First-principles data

pristine Cu(110), reaction Ru(EtCp)2 → C14H17Ru* + H* (by C-H scission; Ru(EtCp)2 = bis(ethylcyclopentadienyl)ruthenium), 1.08 nm² supercell by r²SCAN+rVV10 -> C–H separation at the saddle point for the bond that breaks 1.54 Å, lower bound on ν$_{imag}$ of the transition state 865 cm⁻¹, ZPE correction to the transition-state energy, relative to the separated reactants -0.24 eV
clean (100) surface of TiN, reaction SiMe2(nOct)(NMe2) → C12H28NSi* + H* (by C-H scission, on the surface's metal atoms; SiMe2(nOct)(NMe2) = (dimethylamino)dimethyl(octyl)silane), 1.78 nm² supercell by r²SCAN+rVV10 (remark: crowded by its periodic images) -> C–H separation at the saddle point for the bond that breaks 1.72 Å, lower bound on ν$_{imag}$ of the transition state 956 cm⁻¹